Simulation summary

GGA-PBEsol predicts that the (001) surface of MoSn2O6 (space group P42/mnm) (9.7 Å film) has an ionization potential (IP) of 5.93 eV.
r²SCAN gives a neutral vacancy on the Cu sublattice (V_Cu) (next to 1 Au, 1 Cu and 6 Sn) in Au2Cu3InSn6 (space group #8) (36-atom supercell) a mean radial displacement of the defect's first coordination shell (positive outward) of -0.047 Å and a maximum atomic displacement in the host lattice of 0.111 Å.
r²SCAN gives the (100) facet of IrB2 (iridium diboride) (space group #59) (4.7-Å-thick slab) an average distance from each atom to its closest neighbor of 1.853 Å, a slab thickness between the outermost nuclei of 3.041 Å and a shortest interatomic distance of 1.703 Å.
HSEsol gives Ta10Ge5Si (space group #22) a mean density of states in a window of roughly ±0.4 eV centred on E_F of 0.306 states/eV per atom.
r²SCAN gives Li substituting for Mg (site 1 of 5) in Mg5Zn3O8 (space group P3m1) (1 in 15) (remark: doubtful: two programs disagree under PBEsol) a net spin magnetization integrated over the cell of 1 Bohr magnetons.
PET-OMat-S (machine-learned potential) predicts that CeCoSb2 (space group #129) has a cell volume per atom of 22.8 Å³/atom.
r²SCAN predicts that MgLaNO(100) surface (space group #29) (8.5-Å-thick slab) has a calculated E_g of 2.11 eV.
SevenNet-l3i5 (machine-learned potential) gives a neutral Sn vacancy (next to 3 Ge and 1 Si) in Sn5Ge6Si5 (space group P3m1) (64-atom cell, from the pure elements) a defect formation enthalpy ΔH_f of 1.44 eV.
WC gives AuCu4In (space group F-43m) a mean density of states in a window of roughly ±0.4 eV centred on E_F of 0.330 states/eV per atom.
GGA-PBEsol gives Sn substituting for Fe in Co2FeAl (space group Fm-3m) (1 in 8) a mean density of states in a window of roughly ±0.4 eV centred on E_F of 0.458 states/eV per atom, an electron spin polarization in an energy window around E_F of 0.05 %, a net spin magnetization integrated over the cell of 35.88 Bohr magnetons and a maximum spin magnetic moment on a single atom of 2.778 Bohr magnetons.
BEEF-vdW predicts that a neutral vacancy on the Zr sublattice (V_Zr) in Sc2PbZrO6 (space group #31) (40-atom supercell, referenced to the pure elements) (remark: doubtful: it includes the strain energy of another functional's geometry) has a defect formation enthalpy ΔH_f of 10.84 eV.
vdW-DF-C09 gives a freestanding sheet of V3CrSe8 (space group #166) (layer count 1) a mean density of states in a window of roughly ±0.2 eV centred on E_F of 0.685 states/eV per atom, an electron spin polarization in an energy window around E_F of 53.65 % and a maximum spin magnetic moment on a single atom of 2.635 Bohr magnetons.
SevenNet-l3i5 (machine-learned potential) gives La2GaTe (space group #63) an E_f of -1.11 eV per atom.
r²SCAN gives NiAlPb (space group #216) a cell volume per atom of 18.4 Å³/atom.
r²SCAN gives Ca2Pd6Sb(100) surface (space group #12) (4.7-Å-thick slab) (remark: doubtful) a mean density of states in a window of roughly ±0.2 eV centred on E_F of 0.402 states/eV per atom.
HSE predicts that the (101) surface of AgBiOSe (space group P4/nmm) (7.3 Å film) has a surface energy per unit area of 0.52 J/m2.
PBEsol+D3 predicts that P substituting for O (P_O) in Sr2Bi2O2S3 (space group #12) (sublattice concentration 1/6) has a calculated HOMO-LUMO energy gap ΔE_HL of 0.192 eV.
r²SCAN predicts that P substituting for C (P_C) (site 1 of 3) in TiHfCN (space group #99) (sublattice concentration 1/12) has a lattice constant a of 3.168 Å, a lattice constant c of 13.45 Å, a doped-site bond distance d_avg, averaged over the 6 nearest neighbours of 2.346 Å and a relative change in volume per atom of 1.984 %.
GGA-PBEsol predicts that Se substituting for Mg (Se_Mg) in MgGeP2 (magnesium germanium phosphide) (space group #122) (sublattice concentration 1/8) has a substitutional energy of 2.38 eV.
MACE-MPA-0 (machine-learned potential) predicts that NbCrW2Os12 (space group #156) has a transverse elastic wave velocity in the polycrystal of 3.175 km s⁻¹ and a θ_D from elastic constants of 429.8 K.
OFR2 predicts that WNi3Pt3Cu5 (space group #8) (remark: doubtful: the average over energy may be far from the value at the Fermi level itself, and can even change the other way) has a mean density of states in a window of roughly ±0.4 eV centred on E_F of 0.593 states/eV per atom.
r²SCAN+D3(BJ)-ATM predicts that the (11-20) surface of V3PO7 (space group R3m) (12.0 Å film) has a maximum spin magnetic moment on a single atom of 1.654 Bohr magnetons.
HSE gives the (100) surface of Hf2ZrN (space group Cmmm) (9.6 Å film) a workfunction of 4.21 eV.
GGA-PBEsol predicts that a neutral S-on-Pt antisite (S_Pt) (site 2 of 2) in TiSnPt2S8 (space group #10) (24-atom supercell, referenced to the pure elements) (remark: doubtful: it includes the strain energy of another functional's geometry) has a defect formation enthalpy ΔH_f of 2.27 eV.